When Y2ZnIn (space group Fm-3m) (+1.5% biaxial strain in the (110) plane) is calculated with LDA, the cell volume per atom is 23.5 Å^3/atom.
When AuAg3In2 (space group Pm) is calculated with SOGGA11, the cell volume per atom is 20.2 Å^3/atom.
When the zirconium nitride Zr4N (space group Cmmm) is calculated with r²SCAN, the enthalpy of formation is -0.80 eV per atom.
When Ni3AgN (space group Pm-3m) (-1.5% biaxial strain in the (001) plane) is calculated with r²SCAN, the D_calc is 9.226 g/cc, the mean nearest-neighbour (NN) spacing is 2.033 angstrom, the distance from silver to the closest atom in its first coordination shell is 2.641 angstrom, the longest Ag–neighbour distance in the first coordination sphere is 2.680 angstrom and the strain component in the direction normal to (001) is 1.381 %.
We ran PET-MAD-S 1.6+D3(BJ) (machine-learned potential) on CuAu-ordered copper indium disulfide (space group P-4m2) and found that its c44 is 32.58 GPa, its Poisson's ratio (Voigt–Reuss–Hill average) is 0.360, its polycrystalline P-wave velocity is 4.664 km/s, its S-wave velocity of the polycrystalline material is 2.180 km/s and its θ_D^el is 265.5 K. When CuInS2 (I-42d) is measured, the Debye temperature is 264 K (bulk).
We ran MACE-MPA-0 (machine-learned potential) on InGa3P3As (space group R3m) and found that its enthalpy of formation is -0.33 eV per atom.
We ran r²SCAN on the nickel tin lead oxide Ni2SnPbO6 (space group R3) and found that its cell volume per atom is 11.5 Å^3/atom.
We ran HSE06 on Tl5P3S3 (space group Pmm2) and found that its theoretical bandgap energy is 0.27 eV.
We ran PET-MAD-S 1.6 (machine-learned potential) on the magnesium silver iodide MgAgI3 (space group R-3) and found that its cell volume per atom is 34.6 Å^3/atom.
When CNTa2 (space group P3m1) (-3% biaxial strain in the (0001) plane) is calculated with HSE06, the theoretical bandgap energy is 0.00 eV.
When the indium copper telluride InCuTe2 (space group P-421m) (on the lattice of ScCuTe2) is calculated with r²SCAN, the density of states within about 0.4 eV of the Fermi energy is 0.470 states/eV per atom and the highest zone-center phonon frequency of the computed cell is 180.8 1/cm.
We ran PET-OMat-S (machine-learned potential) on the lanthanum zinc silicide La3Zn2Si (space group Cmmm) and found that its compression modulus is 51 GPa.
When Ta4Al3 (space group P6/mmm) is calculated with r²SCAN, the phonon contribution to the basal-plane electrical resistivity at 300 K is 58.60 micro-ohm cm, the c-axis resistivity due to electron-phonon scattering at 300 K is 44.10 micro-ohm cm, the electron-phonon mass enhancement parameter λ is 0.840 and the electron MFP at 300 K is 2.677 nm.
We ran N12 on Au6Sb3TeSe2 (space group Cm) and found that its theoretical bandgap energy is 0.00 eV.
We ran PBEsol on intermetallic TaW4 (space group P-1) and found that its theoretical bandgap energy is 0.00 eV.
We ran PET-MAD-S 1.6 (machine-learned potential) on intermetallic Ca5MgLa4 (space group P2/m) and found that its enthalpy of formation is 0.02 eV per atom.
We ran r²SCAN on intermetallic YTi2Ga4 (space group I4/mmm) and found that its enthalpy of formation is -0.61 eV per atom.
We ran LDA on GeS4Si (space group I41/a) and found that its enthalpy of formation is -0.54 eV per atom.
When intermetallic Pt5In (space group C2/m) is calculated with optB88-vdW, the theoretical bandgap energy is 0.00 eV.
When I3Mg3P (space group Pm) is calculated with HSE03, the theoretical bandgap energy is 3.01 eV.
We ran HISS on the lithium mercury bismuth fluoride LiHgBiF6 (space group P3) (+0.5% uniaxial strain along [0001]) and found that its theoretical bandgap energy is 5.49 eV.
We ran SevenNet-l3i5 (machine-learned potential) on Hf2ZrCN2 (space group P3m1) and found that its c44 is 137.6 GPa, its Poisson's ratio (Voigt–Reuss–Hill average) is 0.276, its polycrystalline P-wave velocity is 6.154 km/s, its S-wave velocity of the polycrystalline material is 3.423 km/s and its θ_D^el is 492.9 K.
We ran PBEsol on the hafnium nickel silicide HfNiSi4 (space group R-3m) (on the lattice of TiNiSi4) (remark: doubtful) and found that its basal-plane Drude plasma energy ħω_p is 3.019 eV, its Drude plasma energy ħω_p along the c axis is 4.066 eV and its ρ_0λ along c is 17.74 10⁻¹⁶ Ω m².
When L10 FeNi (-1.5% uniaxial strain along [100]) is calculated with EAM (force field), the softest optical mode frequency at q = 0 (negative if unstable) is 365.3 1/cm.
When the yttrium cobalt nickel boride YCo2NiB (space group P4/mmm) is calculated with HISS (remark: doubtful: a missing or small moment may come from starting with too little spin, or none), the compression modulus is 190 GPa.
When the calcium scandium telluride CaSc2Te3 (space group P-3m1) is calculated with r2SCAN+rVV10, the enthalpy of formation is -1.51 eV per atom.
We ran LAK on CdCuMgPbTe4 (space group P2/m) (remark: doubtful: it includes the strain energy of another functional's geometry) and found that its enthalpy of formation is -0.30 eV per atom.
When CdCaTe2 (space group P4/mmm) is calculated with PBEsol+D3(BJ), the cell volume per atom is 27.9 Å^3/atom.
When barium nickel trioxide (BaNiO3) (space group P63mc) (+2% biaxial strain in the (0001) plane, other dimensions held) is calculated with PBEsol, the softest optical mode frequency at q = 0 (negative if unstable) is 55.29 1/cm.
When Sr4Pt (space group P2/m) (on the lattice of Ba4Pt) is calculated with r²SCAN, the softest optical mode frequency at q = 0 (negative if unstable) is 22.19 1/cm.
We ran HSE06 on L1₂-ordered AgPt3 and found that its softest optical mode frequency at q = 0 (negative if unstable) is 125.2 1/cm.
We ran r²SCAN on ScZr2N3 (space group P-3m1) and found that its compression modulus is 245 GPa.